Calculated properties

amorphous InGaZnO4 generated with a cooling rate of 270 K/ps, O atom (bonded to 1 Ga and 2 Zn at 1.87 to 1.92 Å), sample 8, generated by quenching, no defect introduced by LAK on r2SCAN geometries (remark: such values missed their lab check; a learned potential made the glass) => NQCC C_Q for ¹⁷O 3.16 MHz